First-principles data

With HSE06, we obtain for MoNbHf4 [Cmmm] a formation energy per atom of 0.10 eV per atom.
Calculations on Ga2In2As3Sb [P3m1] (uniaxially strained by +1.6% along [1-100]) with GFN1-xTB (tight binding) yield an E_strain of 0.851 meV/atom and an axial stress under uniaxial loading (tensile positive) of 0.765 GPa.